Computed values

| Formula | Symmetry | System | Functional | Remark | E$_{rel}$ (reference: R3 ordering, 100% unlike pairs) [meV per atom] |
|---|---|---|---|---|---|
| Li$_2$NbO$_6$Ta | R3, #146 | R3 ordering, 77% unlike pairs | r2SCAN meta-GGA | doubtful: it includes the strain energy of another functional's geometry | 58.28 |
| Bi$_2$O$_6$PbZr | R3, #146 | R3 ordering, 20% unlike pairs | HSE06 hybrid DFT | doubtful: it includes the strain energy of another functional's geometry | 11.53 |
| AlGa$_2$InO$_6$ | R3, #146 | R3 ordering, 50% unlike pairs | DFT (PBE) | - | 8.928 |
| LuO$_6$ScY$_2$ | R3, #146 | R3 ordering, 50% unlike pairs | HSEsol | doubtful: it includes the strain energy of another functional's geometry | 14.22 |